DFT results

[hybrid DFT (HSE06)] near-interfacial V_Ge center in an Al2O3-on-Ge(001) stack, 7.6 Å into the Ge from interface 1, the upper (001) face of Ge against Al2O3, at a site bonded to 4 Ge (remark: one site in one model): total spin magnetic moment (q = -3) = 1 μB, shortest Ge···Ge separation across the vacancy, charge state -3 = 3.04 Å, maximum on-site spin moment from Hirshfeld partitioning, on Ge, charge state -3 = 0.16 μB
[HSE06-D3(BJ)//r2SCAN+rVV10] (101)-oriented alpha-cristobalite SiO2 with a silanol number of 4.9 OH/nm2 (all single silanols), reaction O-H* + SiHMe(OEt)2 → O-SiHMe(OEt)* + EtOH (first ligand exchange), 1.63 nm² cell (remark: not checked against measurements): adsorption energy prior to reaction (negative values indicate binding) = -1.10 eV, ΔE from infinitely separated reactants to infinitely separated products = -0.69 eV, ΔE_rxn (separated reactants → separated products, best site found) = -0.77 eV, energy of reaction with all products still adsorbed, relative to the isolated reactants = -1.12 eV, gaseous product desorption energy = 0.43 eV
[hybrid DFT (HSE06)] bixbyite diindium trioxide (space group Ia-3, no. 206), Fe_In, S6-symmetric In site, charge +1, 4 unpaired electrons: on-site spring constant k_min of iron in the most compliant direction = 10.2 eV/Å², on-site IFC of Fe (intermediate axis) = 19.1 eV/Å², on-site IFC of Fe (stiffest axis) = 21.4 eV/Å²
[r2SCAN with semicore states] amorphous indium gallium zinc oxide with an atomic ratio of In:Ga:Zn = 1:3:2, Ga atom (bonded to 5 O at 1.87 to 2.02 Å), defect-free, quenched sample 8 (remark: such values missed their lab check; a learned potential made the glass): ⁷¹Ga quadrupolar coupling constant C_Q = 10.6 MHz
[DFT (r2SCAN)] AlAs (space group F-43m), recoiling As atom, bonded to 4 Al, 144-atom cell at 0 K, kicked along [-0.2 -1 -0.57], 29° from pointing at a bonded neighbour, on a line that passes 1.2 Å from the Al atom 2.1 Å ahead, one trajectory after a recoil of 29.7 eV (remark: not checked against measurements): maximum potential energy along the trajectory relative to the perfect crystal = 24.20 eV
[ωB97X-D3(BJ)] the gas-phase protolysis TaCl4I + HI → TaCl3I2 + HCl: ΔS_rxn at 298 K and 1 bar = -3.4 J/(mol K), reaction zero-point energy change ΔE_ZPE = 1.9 kJ/mol
[DFT (r2SCAN)] H_i defect in amorphous In-Ge oxide, cation ratio In:Ge = 5:1, 155-atom sample no. 4, Fermi level at the conduction band minimum, against ½H2 (remark: a learned potential made the glass; not checked against measurements): formation energy of the energetically most favourable site, charge +1 = -1.56 eV, formation energy at the most stable site in charge state -1 (hydride only at charge -1) = 0.93 eV
[HSE06 ΔSCF] all-amorphous SiO2-on-InGaZnO4 stack, Ga atom (bonded to 4 O at 1.82 to 1.90 Å; 3.8 Å from the defect's centre; 2.8 Å into the amorphous InGaZnO4 from the interface) at interstitial O (charge 0; 6.2 Å into the amorphous InGaZnO4 from the interface) in a stack (remark: atoms' shifts narrowly missed their lab check; one small model of the interface; includes a wider rearrangement of the stack; atoms move off their sites): Ga 2p chemical shift relative to the same atom in the absence of the defect = -0.01 eV